Computed values

MgAg2TeSe4 (space group Imma) (Imma order with 62% unlike pairs) was studied in PET-OMAD-S (machine-learned potential), where its formation energy equals -0.3 eV/atom.
ZnAl4Sb4Te (space group R3m) was studied in PET-OMAD-S (machine-learned potential) (remark: without LO-TO splitting), where its highest zone-center phonon frequency equals 329 cm-1.
Mn2PtPdNi2 (space group P4/mmm) (at 4 GPa) was studied in vdW-DF-cx, where its density of states within about 0.2 eV of the Fermi level equals 1.074 states/eV per atom, its spin polarisation near the Fermi level equals -8.48 % and its largest spin moment on one atom equals 3.447 μB.
Sn2Te3 (space group R-3m) (+3.6% biaxial strain in the (0001) plane) was studied in hybrid DFT (HSE06), where its density of states within about 0.2 eV of the Fermi level equals 0.393 states/eV per atom.
Within PBEsol+DMFT, FeNi3Ag (space group Cmcm) is found to have a largest lasting moment of a d shell in the paramagnet of 2.625 μB and a largest instantaneous moment of a d shell of 2.797 μB.
PNO2F6 (space group C2/m) (at 1 GPa) was studied in HSE06+D3, where its volume equals 12 Å³/atom.
Within DFT-PBEsol, Pd6AlPb (space group Amm2) is found to have a volume of 15 Å³/atom.
V2WO8 (space group P1) (P1 order with 75% unlike pairs) was studied in DFT (r2SCAN), where its calculated band gap equals 1.6 eV.
Within MVS, Co6BSn2 (space group P-62m) is found to have a density of states within about 0.2 eV of the Fermi level of 1.157 states/eV per atom, a spin polarisation near the Fermi level of -82.24 % and a largest spin moment on one atom of 1.475 μB.
In2GaAl2N5 (space group I-4m2) was studied in optB88-vdW (remark: doubtful), where its hole mass (harmonic mean over directions) equals 0.373 m_e.
Zr2CrAg (space group P4/mmm) was studied in DFT (r2SCAN), where its volume equals 19 Å³/atom.
Within EAM (force field), Ti2Fe3Al (space group P4/mmm) (+3% uniaxial strain along [001]) is found to have an energy relative to the unstrained cell of 1.188 meV/atom and a uniaxial stress, positive in tension of 0.805 GPa.